First-principles data

PW91 predicts that the monoclinic WP₂ (100) surface (11.1 Å thick film) has a density of states N(E) averaged over approximately E_F ± 0.2 eV of 0.417 states/eV per atom. GGA-PBE gives the (100) surface of Ni2Cu (I4/mmm) (3.7 Å film) a density of states N(E) averaged over approximately E_F ± 0.2 eV of 1.237 states/eV per atom, a spin polarization ratio near the Fermi energy of -73.37 % and a largest atomic spin magnetic moment of 0.769 Bohr magnetons. r²SCAN gives the ZrVWC₂ (11-20) surface (R3m, #160) (9.3 Å thick film) a density of states N(E) averaged over approximately E_F ± 0.2 eV of 0.599 states/eV per atom. WC predicts that the Mn₂Fe₃ (100) surface (C2/m, #12) (10.4 Å thick film) (remark: doubtful) has a density of states N(E) averaged over approximately E_F ± 0.2 eV of 1.610 states/eV per atom. r²SCAN gives the fcc Au (001) surface (8.3 Å thick film) a density of states N(E) averaged over approximately E_F ± 0.2 eV of 0.291 states/eV per atom. GGA-PBEsol predicts that the (110) surface of YHg (Pm-3m) (10.4 Å film) (remark: doubtful) has a density of states N(E) averaged over approximately E_F ± 0.2 eV of 1.262 states/eV per atom. DFT-LDA predicts that a thin (110)-oriented layer of Nb (t ≈ 9 Å, outermost Nb atoms replaced with Au) has a density of states N(E) averaged over approximately E_F ± 0.2 eV of 0.910 states/eV per atom. PBEsol+SOC gives a thin (001)-oriented layer of ordered W₀.₅Mo₀.₅ (thickness ≈ 13 Å, indexed as {110} in the underlying cubic cell, Re substituted for the outermost Mo) (remark: doubtful: the average over energy may be far from the value at the Fermi level itself, and can even change the other way) a density of states N(E) averaged over approximately E_F ± 0.2 eV of 0.708 states/eV per atom. DFT-LDA gives a freestanding sheet of HfSeTe (P3m1, #156) (number of layers: 1) a density of states N(E) averaged over approximately E_F ± 0.2 eV of 0.268 states/eV per atom. GGA-PBE predicts that a thin (10-10)-oriented layer of ZrGe (t ≈ 10 Å, outermost Ge atoms replaced with Si) (remark: doubtful) has a density of states N(E) averaged over approximately E_F ± 0.2 eV of 0.308 states/eV per atom. GGA-PBEsol gives Ga2NP (R3m) a density of states N(E) averaged over approximately E_F ± 0.2 eV of 0.080 states/eV per atom. r²SCAN gives the γ''-FeN (110) surface (16.2 Å thick film) (remark: doubtful) a density of states N(E) averaged over approximately E_F ± 0.2 eV of 0.533 states/eV per atom. DFT-LDA predicts that NiB (Cmcm, #63) has a density of states N(E) averaged over approximately E_F ± 0.2 eV of 0.274 states/eV per atom and a mean Fermi velocity ⟨v_F⟩ of 4.836 10⁵ m/s. rev-vdW-DF2 predicts that the Ti₄CN₃ (010) surface (C2/m, #12) (7.5 Å thick film) (remark: doubtful) has a density of states N(E) averaged over approximately E_F ± 0.2 eV of 0.412 states/eV per atom. r²SCAN predicts that the SrAl₂Si₂ (10-11) surface (P-3m1, #164) (13.0 Å thick film) (remark: doubtful) has a density of states N(E) averaged over approximately E_F ± 0.2 eV of 0.035 states/eV per atom. GGA-PBE predicts that the TaWSi₄ (010) surface (Cmmm, #65) (15.9 Å thick film) has a density of states N(E) averaged over approximately E_F ± 0.2 eV of 0.357 states/eV per atom. GGA-PBEsol gives IrSn₂ (Fm-3m, #225) a density of states N(E) averaged over approximately E_F ± 0.2 eV of 0.445 states/eV per atom and a mean Fermi velocity ⟨v_F⟩ of 7.433 10⁵ m/s. GGA-PBEsol predicts that the CSi₇ (010) surface (Cm, #8) (9.1 Å thick film) has a density of states N(E) averaged over approximately E_F ± 0.2 eV of 0.290 states/eV per atom. DFT-LDA predicts that the tetragonal LaC₂ (001) surface (19.6 Å thick film) has a density of states N(E) averaged over approximately E_F ± 0.2 eV of 0.287 states/eV per atom. GGA-PBE predicts that the ordered TaAs₀.₅P₀.₅ (010) surface (Imm2, #44) (8.5 Å thick film) has a density of states N(E) averaged over approximately E_F ± 0.2 eV of 0.652 states/eV per atom. GGA-PBE gives the (11-20) surface of Al4C2Si (R-3m) (5.3 Å film) a density of states N(E) averaged over approximately E_F ± 0.2 eV of 0.098 states/eV per atom. GGA-PBEsol predicts that HfSiO (P4/nmm) (remark: doubtful) has a density of states N(E) averaged over approximately E_F ± 0.2 eV of 0.150 states/eV per atom. r²SCAN+SOC predicts that a (010) film of MgAl5 (about 7 Å thick ({110} on the underlying cubic axes), with Zn for the outermost Al) (remark: doubtful) has a density of states N(E) averaged over approximately E_F ± 0.2 eV of 0.272 states/eV per atom. revPBE predicts that AlCu (P-6m2, #187) has a density of states N(E) averaged over approximately E_F ± 0.2 eV of 0.241 states/eV per atom and a mean Fermi velocity ⟨v_F⟩ of 8.226 10⁵ m/s. DFT-LDA gives MgAl₂ (P-3m1, #164) a density of states N(E) averaged over approximately E_F ± 0.2 eV of 0.362 states/eV per atom and a mean Fermi velocity ⟨v_F⟩ of 11.59 10⁵ m/s. GGA-PBEsol predicts that the CuZnO₂ (11-20) surface (P3m1, #156) (9.6 Å thick film) has a density of states N(E) averaged over approximately E_F ± 0.2 eV of 0.714 states/eV per atom. GGA-PBEsol predicts that AuPdSn₂ (P-3m1, #164) has a density of states N(E) averaged over approximately E_F ± 0.2 eV of 0.391 states/eV per atom and a mean Fermi velocity ⟨v_F⟩ of 8.872 10⁵ m/s. GGA-PBE gives the ordered NiSi₀.₅Ge₀.₅ (010) surface (Pmc2₁, #26) (5.8 Å thick film) a density of states N(E) averaged over approximately E_F ± 0.2 eV of 0.646 states/eV per atom. vdW-DF-C09 predicts that the ordered Zr₀.₅Ti₀.₅Si₂ (001) surface (P2/c, #13) (8.5 Å thick film) has a density of states N(E) averaged over approximately E_F ± 0.2 eV of 0.560 states/eV per atom. GGA-PBE predicts that the MnRuP₂ (010) surface (Pmc2₁, #26) (6.1 Å thick film) has a density of states N(E) averaged over approximately E_F ± 0.2 eV of 0.817 states/eV per atom, a spin polarization ratio near the Fermi energy of -11.06 % and a largest atomic spin magnetic moment of 1.281 Bohr magnetons. GGA-PBEsol gives the TiMo₂ (010) surface (P2₁/m, #11) (11.0 Å thick film) a density of states N(E) averaged over approximately E_F ± 0.2 eV of 1.015 states/eV per atom. GGA-PBE gives the ScNbGa₂Sb₂ (010) surface (Amm2, #38) (3.9 Å thick film) (remark: doubtful) a density of states N(E) averaged over approximately E_F ± 0.2 eV of 1.016 states/eV per atom.